Calculated properties

Task: estimate the HSE06 result for a molybdenum-for-zirconium substitution in monoclinic ZrO2.
Answer: d_min(Mo–O), q = +2 1.80 Å, distance of the Mo atom from the lattice site, charge +2 0.06 Å, d_min(Mo–O), q = +1 1.89 Å, distance of the Mo atom from the lattice site, charge +1 0.06 Å, d_min(Mo–O), q = 0 2.02 Å and distance of the Mo atom from the lattice site, charge 0 0.05 Å